Computed values

- NiSc2O4 (P-1): r2SCAN+U net magnetic moment 0.03 μB/atom
- ZnMg2P2 (P3m1, no. 156): LAK volume 18.5 Å³/atom
- YCo(BO3)2 (P-31c): r2SCAN+U density 4.52 g/cm³, energy above competing phases 55 meV/atom
- InSn3Sb (C2/m): r2SCAN+rVV10 density 5.63 g/cm³, energy above competing phases 40 meV/atom, cohesive energy 3.21 eV/atom, states at Fermi level 0.00 per eV per atom
- cascandite (CaScSi3O9H): G0W0@r2SCAN theoretical excess of the least direct gap over the band gap by G0W0, before the exciton 0.00 eV
- Mn2LaSiC (Cmcm, no. 63): r2SCAN formation energy -0.40 eV/atom
- TaGd2O5 (Cm, no. 8): r2SCAN theoretical least direct gap 1.21 eV
- Fe15Mo2Tb2 (R-3m, no. 166): r2SCAN (remark: 4f levels left out) theoretical band gap 0.00 eV
- Cd8O7Te (Fm-3m, no. 225): HSE06 with spin-orbit coupling distance between the Fermi level and the nearest Weyl or Dirac point by HSE06 0.01 eV, separation of the Weyl points nearest the Fermi level by HSE06 0.00 Å⁻¹, least gap on a sphere around the nearest Weyl or Dirac point by HSE06 0.002 eV, log10 of the conduction electrons per cm³ at 300 K by HSE06 19.5
- In2SiO3 (Pnma, no. 62): r2SCAN density 4.46 g/cm³, energy above competing phases 84 meV/atom, cohesive energy 4.95 eV/atom, states at Fermi level 0.03 per eV per atom
- AgCs3O (Pm-3m, no. 221): HSE06 theoretical least direct gap 0.84 eV
- ScRh2As2 (I4/mmm): r2SCAN density 8.01 g/cm³, cohesive energy 4.86 eV/atom, states at Fermi level 0.61 per eV per atom